Computed values

r2SCAN shifted to the HSE06 gap gives Ac2Mn2S5 in C2/m, no. 12 a principal refractive index at 589 nm (26° from b) of 2.63, a refractive index at 589 nm for light polarized at 45° to a of 2.64 and a n(589 nm) at 18° from c of 2.78. r2SCAN+U shifted to the HSE06 gap gives CaLa2CoO6 in P21/c, no. 14 a n(589 nm) at 51° from c of 2.34, a refractive index n along [010] at λ = 589 nm of 2.37 and a refractive index at 589 nm for light polarized at 16° to a of 2.37. r2SCAN+rVV10 shifted to the HSE06 gap gives K2YbMgBi2 in P-4m2, no. 115 a refractive index at 589 nm (E ⊥ c) of 2.61 and an index of refraction along c at a wavelength of 589 nm of 2.65. r2SCAN shifted to the HSE06 gap+SOC gives Cs3YBi2S6 in C2/m, no. 12 a refractive index n for 589 nm light polarised normal to (001) of 2.73, a refractive index n along [010] at λ = 589 nm of 3.09 and an index of refraction for a-polarized light (589 nm) of 3.09. r2SCAN+rVV10 shifted to the HSE06 gap predicts that Rb3NaAu2As2 in Pm, no. 6 has a n(589 nm) at 32° from c of 2.70, a refractive index at 589 nm for light polarized at 47° to a of 3.79 and a refractive index n along [010] at λ = 589 nm of 4.23. r2SCAN shifted to the HSE06 gap gives Li3SbS4 (lithium tetrathioantimonate) in I-42m, no. 121 a refractive index at 589 nm (E ⊥ c) of 2.20 and an index of refraction along c at a wavelength of 589 nm of 2.24. r2SCAN+rVV10 shifted to the HSE06 gap gives Na3CaIn3Cl8 in R-3m, no. 166 a refractive index at 589 nm (E ⊥ c) of 1.95 and an index of refraction along c at a wavelength of 589 nm of 1.97. r2SCAN shifted to the HSE06 gap predicts that SrGeS2 in Pmc21 has an index of refraction for a-polarized light (589 nm) of 3.71, a refractive index n along [010] at λ = 589 nm of 2.71 and an index of refraction along c at a wavelength of 589 nm of 2.77. r2SCAN shifted to the HSE06 gap+SOC predicts that Na2PbBr4 in Cmmm, no. 65 has an index of refraction for a-polarized light (589 nm) of 2.05, a refractive index n along [010] at λ = 589 nm of 2.05 and an index of refraction along c at a wavelength of 589 nm of 2.07. r2SCAN+rVV10 shifted to the HSE06 gap predicts that Na2CuNbS4 in P-42m, no. 111 has a refractive index at 589 nm (E ⊥ c) of 1.98 and an index of refraction along c at a wavelength of 589 nm of 2.22. r2SCAN shifted to the HSE06 gap predicts that RbLaCdO3 in P21/m, no. 11 has a refractive index at 589 nm for light polarized at 35° to a of 1.83, a refractive index n along [010] at λ = 589 nm of 1.92 and a n(589 nm) at 48° from c of 2.01. r2SCAN+rVV10 shifted to the HSE06 gap predicts that CaAg2GeSe4 in Pmn21, no. 31 has an index of refraction for a-polarized light (589 nm) of 2.82, a refractive index n along [010] at λ = 589 nm of 2.92 and an index of refraction along c at a wavelength of 589 nm of 2.93. r2SCAN+rVV10 shifted to the HSE06 gap predicts that Se2F in P1, no. 1 has a refractive index at 589 nm for light polarized at 40° to a of 3.23, a n(589 nm) at 46° from c of 3.14 and a refractive index at 589 nm for light polarized at 50° to a of 3.51. r2SCAN+rVV10 shifted to the HSE06 gap gives RbTlCdBr6 in P312, no. 149 a refractive index at 589 nm (E ⊥ c) of 2.03 and an index of refraction along c at a wavelength of 589 nm of 1.98. r2SCAN+U shifted to the HSE06 gap gives Zn2FeAl3O8 in R-3m, no. 166 a refractive index at 589 nm (E ⊥ c) of 1.87 and an index of refraction along c at a wavelength of 589 nm of 1.94. r2SCAN+rVV10 shifted to the HSE06 gap gives C4H8CuO6 in P-1 a refractive index at 589 nm for light polarized at 4° to a of 1.57, a refractive index n for 589 nm light polarised almost normal to the a–b plane of 1.58 and a principal refractive index at 589 nm (15° from b) of 1.62. r2SCAN+rVV10 shifted to the HSE06 gap gives Ag3PdBr7 in Cm a n(589 nm) at 51° from c of 1.99, a refractive index n along [010] at λ = 589 nm of 2.49 and a refractive index at 589 nm for light polarized at 20° to a of 2.48. r2SCAN+U+rVV10 shifted to the HSE06 gap gives Li2MnSnBr6 in R3, no. 146 a refractive index at 589 nm (E ⊥ c) of 2.18 and an index of refraction along c at a wavelength of 589 nm of 2.17. r2SCAN+rVV10 shifted to the HSE06 gap gives CoTeBr in R3m, no. 160 a refractive index at 589 nm (E ⊥ c) of 3.54 and an index of refraction along c at a wavelength of 589 nm of 2.87. r2SCAN+rVV10 shifted to the HSE06 gap gives Ba2Mg2As3 in C2/m, no. 12 a refractive index n along [010] at λ = 589 nm of 3.11, a n(589 nm) at 24° from c of 3.38 and a refractive index at 589 nm for light polarized at 12° to a of 3.42. r2SCAN+rVV10 shifted to the HSE06 gap predicts that CdH2SBr2 in Cmc21, no. 36 has an index of refraction for a-polarized light (589 nm) of 2.00, a refractive index n along [010] at λ = 589 nm of 1.94 and an index of refraction along c at a wavelength of 589 nm of 2.03. r2SCAN shifted to the HSE06 gap predicts that AgPO3 (silver(I) metaphosphate) in Pnma, no. 62 has an index of refraction for a-polarized light (589 nm) of 1.71, a refractive index n along [010] at λ = 589 nm of 1.78 and an index of refraction along c at a wavelength of 589 nm of 1.73. r2SCAN+rVV10 shifted to the HSE06 gap gives C9H6FNO3S in P-1, no. 2 a principal refractive index at 589 nm (25° from b) of 1.57, a refractive index at 589 nm for light polarized at 29° to a of 1.87 and a n(589 nm) at 29° from c of 2.07. r2SCAN shifted to the HSE06 gap gives Ba3AgF7 in Cmcm an index of refraction for a-polarized light (589 nm) of 1.60, a refractive index n along [010] at λ = 589 nm of 1.58 and an index of refraction along c at a wavelength of 589 nm of 1.59.